{"compound": "MgSn3O4", "space_group": "Cm", "method": "SevenNet-l3i5 (machine-learned potential)", "minimum optical phonon frequency ω_min at the Γ point (imaginary modes negative) [cm⁻¹]": 55.70}
{"compound": "wurtzite SiGe", "space_group": "P63mc", "system": "+2.4% uniaxial strain along [11-20], other dimensions held", "method": "LDA", "minimum optical phonon frequency ω_min at the Γ point (imaginary modes negative) [cm⁻¹]": 71.29}